At the r2SCAN level, cubic Sc₄CoSb₄ (P4̄3m, no. 215) shows a magnetic moment of 0.0 μB/atom.